DFT results

transition-state theory on optB88-vdW//r2SCAN+rVV10 (no better than guessing on published processes) predicts that the initial uptake of tetrakis(dimethylamido)hafnium with no inhibitor on Ru(0001), with a quarter layer of O in hcp hollows (2×2) versus amorphous HfO2 with 6.7 OH per nm² (precursor at 10 Pa) (remark: r2SCAN+rVV10 missed its lab check on sticking probabilities; first steps on ideal surfaces, not a film's selectivity; one patch of a glass that a learned potential made; this approach missed its lab check on selectivity; uptake on O-covered Ru may be too high) has a log10 of the uptake rate on O-covered Ru over that on HfO2 (150 °C) of 0.0, a log10 of the uptake rate on O-covered Ru over that on HfO2 (250 °C) of 0.0 and a log10 of the uptake rate on O-covered Ru over that on HfO2 (350 °C) of 0.0.